First-principles data

crystal  symmetry  case  method  remark  result
Ti₃SiC₂ (titanium carbosilicide)  No. 194  V_C–O complex, O at a site neighboring 6 Ti  r2SCAN+rVV10 on rescaled r2SCAN geometries  not checked against measurements; the lowest interstitial has a host atom off its site, which may take a high barrier to reach  binding energy of interstitial oxygen to the vacancy excluding ZPE (positive for attraction) 3.53 eV; O–vacancy binding energy (relative to interstitial O, positive for attraction, with r2SCAN ZPE correction) 3.52 eV
free-standing HfO₂ slab (parent phase: polar orthorhombic Pca21, orientation: (111), cation layers: 5)  -  polar c axis, 1 × (3 O → 2 N) per 45 Å² cell on each surface  PBEsol on r2SCAN+rVV10 geometries  not checked against measurements  E_vac(P+ face) − E_vac(P− face) -1.35 eV
GaSb (gallium(III) antimonide)  No. 216  under (111)[-1-12] shear, all other stress components relaxed  r2SCAN  -  lowest vibrational frequency of a small supercell strained 24.5% in shear (rigid translations removed, imaginary shown as negative) -0.34 THz
wurtzite-type GaN with lutetium substituted on 33.3% of the cation sites  -  (0001) film, -3% biaxial strain, Ga₃₂Lu₁₆N₄₈ SQS cell, homogeneous polarization switching via the h-BN-like structure  PBEsol  the same calculation in r2SCAN+rVV10 missed its lab check; real films switch at far lower fields  E_c (intrinsic, max. path slope, forward) 42.8 MV/cm; intrinsic E_c from the steepest slope of the path (backward) 44.6 MV/cm